| Compound | Space group | Theory | Remark | E_f [eV/atom] |
|---|---|---|---|---|
| CrWTaAsP2 | Cm, monoclinic | PBE | doubtful: it includes the strain energy of another functional's geometry | -0.37 |
| Pb2TiSnO6 | P4/mmm | PBE | - | -1.82 |
| Li13Sn5 | P-3m1 | PBE | doubtful: it includes the strain energy of another functional's geometry | -0.42 |
| HfZr3O8 | Pmmm, orthorhombic | SevenNet-l3i5 (machine-learned potential) | - | -3.32 |